ωB97X-D3(BJ) gives the gas-phase protonolysis TS for TiBr4 + H2O2 → Ti(OOH)Br3 + HBr (on the singlet potential energy surface) a distance between the Ti and Br atoms of the bond being broken of 3.11 Å, a Mayer bond order (MBO) of the Ti–Br bond being broken of 0.30, a distance between the H and O atoms of the bond being broken of 1.25 Å, a Mayer bond order (MBO) of the H–O bond being broken of 0.39, a length of the developing titanium–oxygen bond of 2.00 Å and a Mayer bond order of the developing titanium–oxygen bond of 1.05. ωB97X-D3(BJ) predicts that gaseous TiBr⁺ (triplet, cation of: titanium monobromide) has a Ti–Br separation of 2.320 Å.